Task: estimate the rev-vdW-DF2 result for cyclo[CH(SiH)CHCHCHCH] adsorbed on Si-terminated C54-TiSi2(111).
Answer: nearest-neighbor distance from adsorbate Si to surface Si 2.48 Å, closest Si(ads)–Ti(surf) contact 2.51 Å, intra-adsorbate Si–H bond length 1.51 Å, intra-adsorbate Si–C bond length 1.99 Å and longest carbon-carbon bond length in the adsorbate 1.48 Å